r2SCAN+rVV10 predicts that a short-circuited metal-insulator-metal stack (metal: Ir(111), insulator: wurtzite ZnO(0001)) (8 cation planes thick, fcc Ir strained to fit the film, abrupt single-domain model, at the interface that the polarization points away from) (remark: not checked against measurements) has an areal density of O(film)–Ir(electrode) contacts of 11.1 per nm², a shortest distance from a film oxygen atom to an electrode iridium atom of 2.17 angstrom, an average length of interfacial contacts between O atoms of the film and Ir atoms of the electrode of 2.18 angstrom, an areal density of Zn(film)–Ir(electrode) contacts of 3.7 per nm², a shortest distance from a film zinc atom to an electrode iridium atom of 2.63 angstrom and an average length of interfacial contacts between Zn atoms of the film and Ir atoms of the electrode of 2.63 angstrom.
RPBE//r2SCAN+rVV10 gives the reaction O-H* + SiMe3(NEt2) → O-SiMe3* + HNEt2 (first ligand exchange) on amorphous SiO2 with 4.1 OH per nm² (1.45 nm² cell) (remark: not checked against measurements; one patch of a glass that a learned potential made; the reference surface relaxed to a lower form) a ΔE<sub>ads</sub> before reaction (negative if bound) of 0.11 eV, an overall reaction energy, from separated reactants to separated products of -0.86 eV, a reaction energy from separated reactants to separated products, best site found of -0.72 eV, an E(adsorbed products) − E(separated reactants), before desorption of -0.34 eV and an E<sub>des</sub> of the gaseous product of -0.52 eV.
r2SCAN+rVV10 gives hexagonal wurtzite AlN with a cation-site Ti fraction of 2.08% and an anion-site C fraction of 2.08% (stress-free, one quasi-random Al47TiCN47 cell) a mean BEC of C perpendicular to c of -2.15 e and an average Born effective charge of C along the c axis of -3.76 e.
LDA predicts that Sr-doped polar orthorhombic ZrO<sub>2</sub> (Pca2₁) with Sr on 3.12% of cation sites and charge-compensating vacancies on 1.56% of O sites ((001) film at 0% biaxial strain, one quasi-random Zr31SrO63 cell, single domain, axis 1 the long one and 3 along the polarization as counted from fluorite) (remark: not checked against measurements) has an elastic tensor component C<sub>44</sub> of 83 GPa, an elastic tensor component C<sub>55</sub> of 85 GPa and an elastic tensor component C<sub>66</sub> of 116 GPa.
scalar-relativistic ωB97M-V gives an isolated pair of neutral S and Bi atoms (lowest electronic state found, classical scattering by the repulsive part of the potential, by centre-of-mass energy) (remark: not checked against measurements) a diffusion cross section at 100 eV of 4.66 Å², a diffusion cross section at 300 eV of 2.83 Å², a diffusion cross section at 1000 eV of 1.51 Å² and a diffusion cross section at 3000 eV of 0.762 Å².
LDA on r2SCAN+rVV10 geometries predicts that a freestanding (101)-oriented HfO<sub>2</sub> thin film 8 cation layers thick, cut from the ferroelectric orthorhombic Pca2_1 phase (polar axis c, at -1.5% biaxial strain, bare, faces named by its polarization as cut) (remark: not checked against measurements; the film left that phase as it relaxed, and what it became depends on the search) has a surface excess energy per unit area, averaged over both sides and referenced to the equally strained crystal of 2.301 J m⁻², a ΔE vs. unstrained bulk m-phase (P21/c) of 683.5 meV per cation and a vacuum level (VL) offset of the +P face with respect to the −P face of 0.00 eV.
optB88-vdW//rev-vdW-DF2 gives the fragmentation of adsorbed SiH<sub>2</sub>OCH(CH<sub>3</sub>)<sub>2</sub> into CH<sub>3</sub>CH(CH<sub>3</sub>)O and SiH<sub>2</sub> adspecies on Si-terminated TiSi<sub>2</sub>(111), Strukturbericht C54 (remark: the same calculation in rev-vdW-DF2 missed its lab check) an activation energy from the adsorbed reactant of 0.35 eV.
r²SCAN gives hexagonal wurtzite Al<sub>0.75</sub>Sc<sub>0.25</sub>N with a cation-site Mg fraction of 2.08% and an anion-site O fraction of 2.08% (stress-free, one quasi-random Al35Sc12MgN47O cell, uniform polarization reversal through the layered hexagonal structure) (remark: the same calculation in r2SCAN+rVV10 missed its lab check; real films switch at far lower fields) an intrinsic coercive field from the maximum slope of the switching path, forward of 18.0 MV/cm and an intrinsic E<sub>c</sub> from the steepest slope of the path (backward) of 17.7 MV/cm.
rev-vdW-DF2 predicts that the reaction Ta(N(CH3)2)N* + H* → TaN* + HN(CH3)2* on N-terminated ε-TaN(10-11) (remark: this method missed its lab check; the saddle is only one stage's, and another may be higher; a lower path, on which other bonds change too, may exist; DFT didn't follow the whole path) has an E<sub>a</sub> relative to separately adsorbed reactants of 2.41 eV.
HSE06 on r2SCAN geometries gives a Zn atom (bonded to 5 O; 3.52 Å from the defect) at interstitial H (charge -1; as H on metal; nearest metals Zn at 1.7 Å, In at 2.1 Å, Zn at 2.3 Å, Ga at 2.6 Å and In at 3.2 Å) in amorphous In-Ga-Zn-O (In:Ga:Zn = 1:1:2) (remark: such values missed their lab check; a learned potential made the glass; usually not the lowest form at this charge) an electric quadrupole interaction constant C_Q(⁶⁷Zn) of 32.4 MHz.
GGA-PBEsol gives Ti at the coincidence interface of Cu(111) with N-terminated wurtzite AlN(000-1) (one solute atom per 0.72 nm², matched at 13:9 surface cells, rotated by 13.9°, AlN strained by -2.2% and -2.2%) (remark: not checked against measurements; an idealized interface, with no sites tried inside the AlN) a segregation energy at the most stable site, relative to a substitutional site in bulk Cu (negative = favorable segregation) of -2.16 eV.
RPBE on PBEsol geometries gives substitutional Zr on the Rh site at the 1/2⟨110⟩ 60° dislocation in Rh in Fm-3m, #225 (Burgers vector 1/2⟨110⟩, line along ⟨110⟩, glide plane (111), one defect per 8.0 Å of line) (remark: the same calculation in r2SCAN missed its lab check in other metals) a dislocation binding energy E<sub>b</sub> (E<sub>b</sub> > 0 means attraction) of 0.66 eV.
RPBE on r2SCAN+rVV10 geometries predicts that one Nb atom on free-standing single-layer h-BN with a one-ring hole of six atoms, mono-H-terminated at its 6 rim atoms (remark: the same calculation in r2SCAN+rVV10 missed its lab check) has a binding energy at the most stable site, relative to the free atom (positive = bound) of 0.93 eV, a penetration transition-state energy vs. free atom of -0.49 eV, an energy at the global minimum site vs. adatom on the pristine sheet of -0.47 eV and a saddle-point energy for permeation through the sheet, relative to an adatom on the pristine sheet of -0.02 eV.
ωB97M-V//ωB97X-D3(BJ) gives gaseous SnCl(OH)3 (name: chlorotrihydroxotin) a change in cation energy upon geometry optimization from the neutral structure of -1.11 eV and a change in anion energy upon geometry optimization from the neutral structure of -1.23 eV.
r²SCAN predicts that a Ga atom (with a share of the trapped electrons; neighbours O at 1.91, 1.92 and 1.94 Å; nearest metal Ga at 2.40 Å; 2.02 Å from the defect) at an O vacancy holding one H (charge -1; as H on metal; the missing O was bonded to 2 Ga and 1 Zn; nearest metals Ga at 1.3 Å, Ga at 2.0 Å, Zn at 2.1 Å, Ga at 3.1 Å and Ga at 3.3 Å) in amorphous gallium-zinc oxide (2:1 Ga:Zn) (remark: such values missed their lab check; a learned potential made the glass; metals trap two of the electrons, and in HSE06 such forms are almost never as stable as charge +1) has a ⁷¹Ga quadrupole coupling C_Q (eQV_zz/h) of -18.2 MHz and a quadrupolar asymmetry parameter η<sub>Q</sub> of 0.56.
rev-vdW-DF2//r2SCAN+rVV10 predicts that the reaction O-H* + Hf(NMe2)4 → O-Hf(NMe2)3* + HNMe2 (Hf(NMe2)4 = tetrakis(dimethylamido)hafnium) at a full inhibitor layer of aniline (bound by aniline + OH* → C6H6N* + H2O; 2.3 per nm²) on hydroxylated monoclinic ZrO2(-111), with 4.5 bridging OH per nm² (1.33 nm² cell) (remark: not checked against measurements) has a reaction energy from the separated reactants to the adsorbed products of -1.19 eV and an energy of the separated products relative to the separated reactants of -0.84 eV.
scalar-relativistic r2SCAN gives a pair of neutral Lu and Hf atoms in vacuum (lowest electronic state found, relative to the separate atoms) (remark: not checked against measurements) a pair interaction energy at an interatomic distance of 0.4 Å of 9729.9 eV, a pair interaction energy at an interatomic distance of 0.45 Å of 6736.5 eV, a pair interaction energy at an interatomic distance of 0.5 Å of 4774.1 eV, a pair interaction energy at an interatomic distance of 0.6 Å of 2446.8 eV, a pair interaction energy at an interatomic distance of 0.7 Å of 1308.9 eV and a pair interaction energy at an interatomic distance of 0.8 Å of 736.5 eV.
LDA on r2SCAN+rVV10 geometries predicts that lanthanum substituted for hafnium at the head-to-tail 90° domain wall on the (011) plane of Hf<sub>0.5</sub>Zr<sub>0.5</sub>O<sub>2</sub> (space group Pca2_1) (a twin that exchanges b and c, by the operation (a,c,b), cations ordered in planes that alternate along a, charge -1, defect at (0, 0, 0) of the non-polar parent's cell, one defect per 75 Å² of wall) (remark: not checked against measurements; the periodic cell distorts the wall's potential step; the wall slides freely from some places; uncorrected for its images' field, which can attract the wall) has an E<sub>b</sub> to the domain wall (positive if attractive) of 0.197 eV.
r2SCAN on r2SCAN+rVV10 geometries gives a surface Zn atom (bonded to 3 O, and to N of the adsorbate; 1.5 Å below the adsorbate-free surface's top heavy atom) beside intact adsorbed HfCp(NMe2)3 on bare a-InGaZnO<sub>4</sub> (coverage 0.86 per nm²) (remark: one small patch, and a learned potential made the glass) a net Bader charge of the zinc atom in the ground state of 1.26 e and a Q<sub>Bader</sub> of Zn (final state, incl. core-hole charge) of 1.83 e.
PBEsol on rescaled r2SCAN geometries gives H migration by the interstitial mechanism in HfC in Fm-3m (remark: not checked against measurements) a classical energy barrier to three-dimensional migration (no ZPE) of 0.50 eV and an E<sub>m</sub> for 3D diffusion (incl. r2SCAN ZPE) of 0.34 eV.
transition-state theory on rev-vdW-DF2//r2SCAN+rVV10 gives the reaction [C4H9S]* + TiCl4 → Cl* + [C4H9S]TiCl3 at a full inhibitor layer of butanethiol (bound by BuSH → C4H9S* + ½ H2; 5.6 per nm²), less one molecule per cell, on bare TiN(100) (1.78 nm² cell, gas at 10 Pa) (remark: not checked against measurements; from a constrained structure, not a true saddle; its electronic state is in doubt; the reference layer relaxed to a lower form; with estimated vibrations) a lg(r<sub>net</sub> / s⁻¹) per site, competing pathways excluded, T = 150 °C of -12.3, a lg(r<sub>net</sub> / s⁻¹) per site, competing pathways excluded, T = 250 °C of -10.2 and a lg(r<sub>net</sub> / s⁻¹) per site, competing pathways excluded, T = 350 °C of -8.7.
r2SCAN + Boltzmann transport with a constant mean free path gives KHg in P-1, #2 (r2SCAN structure, axes a < b < c) (remark: this method missed its lab check; a component's sign depends on the scattering that is assumed; the bands' parts of the mean Hall coefficient nearly cancel, so unequal scattering could change even its sign; so anisotropic that a polycrystal's value can lie far from the mean) an ordinary Hall effect (OHE) coefficient averaged over orientations at 295 K (weak field, negative for electrons) of -2.71 ×10⁻¹⁰ m³/C.
CCSD(T)//ωB97X-D3(BJ) predicts that the abstraction reaction ZrF<sub>4</sub> + CH<sub>3</sub> → ZrF<sub>3</sub> + CH<sub>3</sub>F in the gas phase (remark: the same calculation in ωB97M-V missed its lab check on transition metals' reaction enthalpies) has a reaction enthalpy ΔH<sub>r</sub> (298 K) of 197.5 kJ/mol.
PBEsol with a finer k-mesh on r2SCAN+rVV10 geometries gives a wurtzite-type GaN(0001) layer contacted on both sides by grounded CoAl(110) electrodes (8 cation planes thick, CsCl-type CoAl strained to fit the film, abrupt single-domain model) (remark: the same calculation in HSE06 missed its lab check; sensitive to spin; in GaN, electron barriers came out too high and hole barriers too low) an E<sub>C</sub> − E<sub>F</sub> at the interface that the polarisation points away from of 0.40 eV, a Schottky barrier for electrons Φ<sub>Bn</sub> (P toward the contact) of 1.14 eV, a p-type Schottky barrier with polarisation pointing away from the interface of 1.50 eV and an E<sub>F</sub> − E<sub>V</sub> at the interface that the polarisation points towards of 0.76 eV.